DFT results

Within ωB97X-D3(BJ), gaseous MgCpPh⁻ (doublet, anion of: (cyclopentadienyl)(phenyl)magnesium) is found to have a shortest Mg–C bond length (central atom to ligand) of 2.168 Å, a maximum Mg–C distance (central atom to ligand) of 2.476 Å and a C–Mg–Cg angle (Cg = Cp ring centroid) of 124 degrees.